According to mBEEF, Cr2ZnC in R-3m, #166 has a density of states within about 0.2 eV of the Fermi level of 0.851 states/eV per atom and a mean Fermi velocity of 2.768 10⁵ m/s.
At the PBEsol level, Si5Ge4Sn in Imm2, #44 ([001] axis strained uniaxially by -1.2%) shows an energy relative to the unstrained cell of 0.983 meV/atom and a uniaxial stress, positive in tension of -1.107 GPa.